Ba2Au4SnSb3 (P-4m2) was studied in r2SCAN+rVV10, where its Ba 5p orbital occupancy per atom equals 6.0, its E_F-referenced center of mass of the occupied Ba 5p partial DOS equals -13.83 eV, its Au 5d orbital occupancy per atom equals 9.7, its E_F-referenced center of mass of the occupied Au 5d partial DOS equals -4.93 eV, its Sn 5s orbital occupancy per atom equals 1.7 and its E_F-referenced center of mass of the occupied Sn 5s partial DOS equals -7.12 eV.

Within r²SCAN, RbH3As4O12 (P1) is found to have a Rb 4p orbital occupancy per atom of 6.0, a rubidium 4p band centre (filled states only, valence band top at zero) of -7.36 eV, a H 1s orbital occupancy per atom of 0.3, a hydrogen 1s band centre (filled states only, valence band top at zero) of -6.16 eV, an As 4s orbital occupancy per atom of 0.6 and an arsenic 4s band centre (filled states only, valence band top at zero) of -9.40 eV.

MoNiPt6 (P4/mmm) was studied in r²SCAN, where its Mo 4d orbital occupancy per atom equals 5.1, its E_F-referenced center of mass of the occupied Mo 4d partial DOS equals -3.61 eV, its Ni 3d orbital occupancy per atom equals 8.7, its E_F-referenced center of mass of the occupied Ni 3d partial DOS equals -2.03 eV, its Pt 5d orbital occupancy per atom equals 8.9 and its E_F-referenced center of mass of the occupied Pt 5d partial DOS equals -3.86 eV.

Within r²SCAN, PdAu3Al2 (C2/m) is found to have a Pd 4d orbital occupancy per atom of 9.4, an E_F-referenced center of mass of the occupied Pd 4d partial DOS of -3.81 eV, an Au 5d orbital occupancy per atom of 9.7, an E_F-referenced center of mass of the occupied Au 5d partial DOS of -5.02 eV, an Al 3p orbital occupancy per atom of 2.3 and an E_F-referenced center of mass of the occupied Al 3p partial DOS of -4.52 eV.

YScPdPt (F-43m) was studied in r²SCAN, where its Y 4d orbital occupancy per atom equals 2.1, its E_F-referenced center of mass of the occupied Y 4d partial DOS equals -2.96 eV, its Sc 3d orbital occupancy per atom equals 1.7, its E_F-referenced center of mass of the occupied Sc 3d partial DOS equals -2.53 eV, its Pd 4d orbital occupancy per atom equals 9.3 and its E_F-referenced center of mass of the occupied Pd 4d partial DOS equals -3.47 eV.

Within r²SCAN, La8C3NCl4 (R-3m) is found to have a N 2p orbital occupancy per atom of 3.9, an E_F-referenced center of mass of the occupied N 2p partial DOS of -3.09 eV, a Cl 3p orbital occupancy per atom of 5.3 and an E_F-referenced center of mass of the occupied Cl 3p partial DOS of -6.54 eV.

Within r2SCAN+U, CdUF6 (Fm-3m) is found to have a F 2p orbital occupancy per atom of 5.5 and a fluorine 2p band centre (filled states only, valence band top at zero) of -4.88 eV.

Within r²SCAN, Sc3Ga3Al2 (Cmcm) is found to have a Sc 3d orbital occupancy per atom of 1.9, an E_F-referenced center of mass of the occupied Sc 3d partial DOS of -1.55 eV, a Ga 4s orbital occupancy per atom of 1.1, an E_F-referenced center of mass of the occupied Ga 4s partial DOS of -6.93 eV, a Ga 4p orbital occupancy per atom of 2.5 and an E_F-referenced center of mass of the occupied Ga 4p partial DOS of -2.94 eV.

SrMoMnP2 (I-4m2) was studied in r²SCAN, where its Mo 4d orbital occupancy per atom equals 5.6, its E_F-referenced center of mass of the occupied Mo 4d partial DOS equals -2.67 eV, its Mn 3d orbital occupancy per atom equals 5.7, its E_F-referenced center of mass of the occupied Mn 3d partial DOS equals -2.84 eV, its P 3p orbital occupancy per atom equals 4.0 and its E_F-referenced center of mass of the occupied P 3p partial DOS equals -3.95 eV.

Cs2Rb3PuO6 (C2/m) was studied in r2SCAN+U, where its Pu 5f orbital occupancy per atom equals 4.7, its plutonium 5f band centre (filled states only, valence band top at zero) equals -1.44 eV, its O 2p orbital occupancy per atom equals 4.8 and its oxygen 2p band centre (filled states only, valence band top at zero) equals -1.37 eV.

Within r²SCAN, MgZnGeO4 (P4122) is found to have an O 2p orbital occupancy per atom of 5.2 and an oxygen 2p band centre (filled states only, valence band top at zero) of -2.39 eV.

Within r²SCAN, La6Co13Tl (I4/mcm) is found to have a La 5d orbital occupancy per atom of 2.3, an E_F-referenced center of mass of the occupied La 5d partial DOS of -1.58 eV, a La 4f orbital occupancy per atom of 0.2, an E_F-referenced center of mass of the occupied La 4f partial DOS of -1.15 eV, a Co 3d orbital occupancy per atom of 7.7 and an E_F-referenced center of mass of the occupied Co 3d partial DOS of -2.64 eV.

Co3Ga2Al (P4/mmm) was studied in r²SCAN, where its Al 3p orbital occupancy per atom equals 2.3 and its E_F-referenced center of mass of the occupied Al 3p partial DOS equals -4.39 eV.

MgSn (C2/m) was studied in r²SCAN, where its Sn 5s orbital occupancy per atom equals 1.7, its E_F-referenced center of mass of the occupied Sn 5s partial DOS equals -7.14 eV, its Sn 5p orbital occupancy per atom equals 3.4 and its E_F-referenced center of mass of the occupied Sn 5p partial DOS equals -2.77 eV.

Within r²SCAN, Ti2NH (P3m1) is found to have a Ti 3d orbital occupancy per atom of 2.8, an E_F-referenced center of mass of the occupied Ti 3d partial DOS of -2.82 eV, a N 2p orbital occupancy per atom of 4.1, an E_F-referenced center of mass of the occupied N 2p partial DOS of -5.51 eV, a H 1s orbital occupancy per atom of 1.2 and an E_F-referenced center of mass of the occupied H 1s partial DOS of -6.78 eV.

Within r²SCAN, Ga3Ge (P63/mmc) is found to have a Ge 4p orbital occupancy per atom of 2.4 and an E_F-referenced center of mass of the occupied Ge 4p partial DOS of -3.74 eV.

Within r²SCAN, Tm4Ir7Ge6 (Im-3m) is found to have a Ge 4p orbital occupancy per atom of 2.9 and an E_F-referenced center of mass of the occupied Ge 4p partial DOS of -3.88 eV.

KLiNbBr6 (C2/c) was studied in r2SCAN+rVV10, where its K 3p orbital occupancy per atom equals 6.0, its potassium 3p band centre (filled states only, valence band top at zero) equals -13.63 eV, its Nb 4d orbital occupancy per atom equals 3.6, its Br 4p orbital occupancy per atom equals 5.4 and its bromine 4p band centre (filled states only, valence band top at zero) equals -3.15 eV.

Ba2Mg3Si4 (C2/m) was studied in r²SCAN, where its Ba 5p orbital occupancy per atom equals 6.0, its E_F-referenced center of mass of the occupied Ba 5p partial DOS equals -13.95 eV, its Si 3p orbital occupancy per atom equals 3.8 and its E_F-referenced center of mass of the occupied Si 3p partial DOS equals -2.82 eV.

Mn(BF4)F (C2/c) was studied in r2SCAN+U, where its Mn 3d orbital occupancy per atom equals 5.1, its manganese 3d band centre (filled states only, valence band top at zero) equals -1.89 eV, its B 2p orbital occupancy per atom equals 0.8, its boron 2p band centre (filled states only, valence band top at zero) equals -7.78 eV, its F 2p orbital occupancy per atom equals 5.6 and its fluorine 2p band centre (filled states only, valence band top at zero) equals -5.09 eV.

Within r²SCAN, SrCaInSn (F-43m) is found to have an In 5s orbital occupancy per atom of 1.7, an E_F-referenced center of mass of the occupied In 5s partial DOS of -5.35 eV, an In 5p orbital occupancy per atom of 2.6, an E_F-referenced center of mass of the occupied In 5p partial DOS of -1.61 eV, a Sn 5s orbital occupancy per atom of 1.7 and an E_F-referenced center of mass of the occupied Sn 5s partial DOS of -7.18 eV.

Hf2MnCo2Al5 (P4/mbm) was studied in r²SCAN, where its Al 3p orbital occupancy per atom equals 2.4 and its E_F-referenced center of mass of the occupied Al 3p partial DOS equals -3.69 eV.

La2Pd4AuAs3 (P-4m2) was studied in r²SCAN, where its Au 5d orbital occupancy per atom equals 9.7, its E_F-referenced center of mass of the occupied Au 5d partial DOS equals -4.59 eV, its As 4s orbital occupancy per atom equals 1.6, its E_F-referenced center of mass of the occupied As 4s partial DOS equals -11.54 eV, its As 4p orbital occupancy per atom equals 3.6 and its E_F-referenced center of mass of the occupied As 4p partial DOS equals -3.68 eV.

Gd2(CN2)3 (R-3c) was studied in r²SCAN, where its N 2p orbital occupancy per atom equals 3.9 and its nitrogen 2p band centre (filled states only, valence band top at zero) equals -2.85 eV.

Within r²SCAN, ordered BaGe0.5Si0.5 (P21/m) is found to have a Ba 5p orbital occupancy per atom of 6.0, an E_F-referenced center of mass of the occupied Ba 5p partial DOS of -14.19 eV, a Ge 4s orbital occupancy per atom of 1.6, an E_F-referenced center of mass of the occupied Ge 4s partial DOS of -8.33 eV, a Ge 4p orbital occupancy per atom of 3.6 and an E_F-referenced center of mass of the occupied Ge 4p partial DOS of -2.32 eV.

Within r²SCAN, Ca3Tm2UN6 (C2/m) is found to have a Tm 5d orbital occupancy per atom of 1.6, a thulium 5d band centre (filled states only, valence band top at zero) of -1.84 eV, a U 6d orbital occupancy per atom of 2.0, a uranium 6d band centre (filled states only, valence band top at zero) of -2.32 eV, a U 5f orbital occupancy per atom of 2.6 and a uranium 5f band centre (filled states only, valence band top at zero) of -0.97 eV.

BaFeCr2O8 (C2/m) was studied in r2SCAN+U, where its Ba 5p orbital occupancy per atom equals 5.9, its barium 5p band centre (filled states only, valence band top at zero) equals -12.30 eV, its Fe 3d orbital occupancy per atom equals 6.0, its iron 3d band centre (filled states only, valence band top at zero) equals -4.20 eV, its Cr 3d orbital occupancy per atom equals 3.9 and its chromium 3d band centre (filled states only, valence band top at zero) equals -5.63 eV.

Within r²SCAN, ThRuH3 (Cmcm) is found to have a H 1s orbital occupancy per atom of 1.0 and an E_F-referenced center of mass of the occupied H 1s partial DOS of -6.15 eV.

Pd3CrTe8 (C2/m) was studied in r2SCAN+rVV10, where its Te 5p orbital occupancy per atom equals 4.2 and its E_F-referenced center of mass of the occupied Te 5p partial DOS equals -3.22 eV.

EuRhO3 (Pnma) was studied in r²SCAN, where its O 2p orbital occupancy per atom equals 4.8 and its oxygen 2p band centre (filled states only, valence band top at zero) equals -3.91 eV.

mullite-type GdMn2O5 was studied in r2SCAN+U, where its O 2p orbital occupancy per atom equals 5.0 and its oxygen 2p band centre (filled states only, valence band top at zero) equals -3.07 eV.

Within r2SCAN+rVV10, TlDyS2 (R-3m) is found to have a Tl 6s orbital occupancy per atom of 1.9, a thallium 6s band centre (filled states only, valence band top at zero) of -4.61 eV, a Tl 6p orbital occupancy per atom of 0.9, a Dy 5d orbital occupancy per atom of 1.8, a S 3p orbital occupancy per atom of 4.7 and a sulfur 3p band centre (filled states only, valence band top at zero) of -2.63 eV.